Calculated properties

formula, case, method, remark, result
a-SrTiO (atomic ratio Sr:Ti:O = 20:20:60), Nb at the Ti position, HSE06, this method failed its lab check; a learned potential made the glass, site-to-site standard deviation of the ε(+1/0) transition level relative to the valence band maximum 0.17 eV
a-AlN (atomic ratio Al:N = 50:50), interstitial Na, HSE06, this method failed its lab check in oxides; a learned potential made the glass; the carrier often lies away from the defect, site-to-site standard deviation of the ε(+1/0) transition level relative to the valence band maximum 0.23 eV
a-HfSiO (atomic ratio Hf:Si:O = 16.7:16.7:66.7), Te at the Hf position, HSE06, this method failed its lab check; a learned potential made the glass, site-to-site standard deviation of the ε(+2/+1) transition level relative to the valence band maximum 0.54 eV; site-to-site standard deviation of the ε(+1/0) transition level relative to the valence band maximum 0.31 eV; site-to-site standard deviation of the ε(0/-1) transition level relative to the valence band maximum 0.29 eV; site-to-site standard deviation of the ε(+2/0) transition level relative to the valence band maximum 0.38 eV
a-ScO (atomic ratio Sc:O = 40:60), Al at the Sc position, HSE06, this method failed its lab check; a learned potential made the glass; the carrier often lies away from the defect, site-to-site standard deviation of the ε(+1/0) transition level relative to the valence band maximum 0.19 eV; site-to-site standard deviation of the ε(0/-1) transition level relative to the valence band maximum 0.23 eV
a-SiNO (atomic ratio Si:N:O = 40:40:20), Zr at the Si position, HSE06, this method failed its lab check in oxides; a learned potential made the glass; the carrier often lies away from the defect, site-to-site standard deviation of the ε(+1/0) transition level relative to the valence band maximum 0.36 eV
a-YO (atomic ratio Y:O = 40:60), Zr at the Y position, HSE06, this method failed its lab check; a learned potential made the glass; the carrier often lies away from the defect, site-to-site standard deviation of the ε(+1/-1) transition level relative to the valence band maximum 0.19 eV
a-SiO (atomic ratio Si:O = 33.3:66.7), interstitial Cu, HSE06, this method failed its lab check; a learned potential made the glass; HSE06 spreads holes too much in silica, site-to-site standard deviation of the ε(+2/+1) transition level relative to the valence band maximum 0.29 eV; site-to-site standard deviation of the ε(+1/0) transition level relative to the valence band maximum 0.19 eV; site-to-site standard deviation of the ε(0/-1) transition level relative to the valence band maximum 0.40 eV; site-to-site standard deviation of the ε(+1/-1) transition level relative to the valence band maximum 0.16 eV
a-NbO (atomic ratio Nb:O = 28.6:71.4), C at the O position, HSE06, this method failed its lab check; a learned potential made the glass; the carrier often lies away from the defect, site-to-site standard deviation of the ε(0/-1) transition level relative to the valence band maximum 0.08 eV; site-to-site standard deviation of the ε(-1/-2) transition level relative to the valence band maximum 0.34 eV
a-AlHfO (atomic ratio Al:Hf:O = 25:12.5:62.5), Co at the Al position, HSE06, this method failed its lab check; a learned potential made the glass, site-to-site standard deviation of the ε(+1/0) transition level relative to the valence band maximum 0.34 eV; site-to-site standard deviation of the ε(0/-1) transition level relative to the valence band maximum 0.14 eV; site-to-site standard deviation of the ε(-1/-2) transition level relative to the valence band maximum 0.34 eV
a-HfO (atomic ratio Hf:O = 33.3:66.7), Mg at the Hf position, HSE06, this method failed its lab check; a learned potential made the glass; the carrier often lies away from the defect, site-to-site standard deviation of the ε(0/-1) transition level relative to the valence band maximum 0.35 eV; site-to-site standard deviation of the ε(0/-2) transition level relative to the valence band maximum 0.13 eV
a-GeO (atomic ratio Ge:O = 33.3:66.7), interstitial F, HSE06, this method failed its lab check; a learned potential made the glass, site-to-site standard deviation of the ε(0/-1) transition level relative to the valence band maximum 0.23 eV
a-TeO (atomic ratio Te:O = 33.3:66.7), holes trapped by the film itself, HSE06, this method failed its lab check; a learned potential made the glass, site-to-site standard deviation of the ε(+2/+1) transition level relative to the valence band maximum 0.26 eV; site-to-site standard deviation of the ε(+1/0) transition level relative to the valence band maximum 0.07 eV; site-to-site standard deviation of the ε(+2/0) transition level relative to the valence band maximum 0.14 eV
a-LaO (atomic ratio La:O = 40:60), La vacancy, HSE06, this method failed its lab check; a learned potential made the glass, site-to-site standard deviation of the ε(-1/-2) transition level relative to the valence band maximum 0.12 eV; site-to-site standard deviation of the ε(-2/-3) transition level relative to the valence band maximum 0.15 eV; site-to-site standard deviation of the ε(-1/-3) transition level relative to the valence band maximum 0.13 eV
a-LaAlO (atomic ratio La:Al:O = 20:20:60), W at the Al position, HSE06, this method failed its lab check; a learned potential made the glass, site-to-site standard deviation of the ε(+3/+2) transition level relative to the valence band maximum 0.20 eV; site-to-site standard deviation of the ε(+2/+1) transition level relative to the valence band maximum 0.39 eV; site-to-site standard deviation of the ε(+1/0) transition level relative to the valence band maximum 0.36 eV; site-to-site standard deviation of the ε(0/-1) transition level relative to the valence band maximum 0.25 eV; site-to-site standard deviation of the ε(+2/0) transition level relative to the valence band maximum 0.25 eV
amorphous ZrO2, Se on O's site, HSE06, this method failed its lab check; a learned potential made the glass; the carrier often lies away from the defect, site-to-site standard deviation of the ε(0/-1) transition level relative to the valence band maximum 0.26 eV
a-SnO (atomic ratio Sn:O = 33.3:66.7), W at the Sn position, HSE06, this method failed its lab check; a learned potential made the glass; often metastable, site-to-site standard deviation of the ε(+2/+1) transition level relative to the valence band maximum 0.32 eV